When the formation of W(N(CH3)2)Br4 and SiH3Br from WBr5 and SiH3N(CH3)2 by gas-phase ligand exchange is calculated with PW6B95-D3(BJ)//ωB97X-D3(BJ) (ωB97X-V for some structures) (remark: not checked against measurements; strong spin-orbit coupling is left out), the enthalpic barrier at 298 K from infinitely separated reactants along the doublet reaction path is -2.5 kJ mol⁻¹.

We ran r²SCAN-D4//ωB97X-D3(BJ) on the gas-phase protolysis MoH2Cp2 + HBr → MoHCp2Br + H2 (remark: the same calculation in ωB97M-V missed its lab check on activation energies) and found that its ΔH‡(298 K) relative to separated reactants on the singlet surface is 74.8 kJ mol⁻¹.